{"formula": "Cd6Sb3As", "sg": "R-3m", "xc": "PBEsol", "density of electronic states g(E) within roughly 0.2 eV on either side of the Fermi level [states/eV per atom]": 0.324}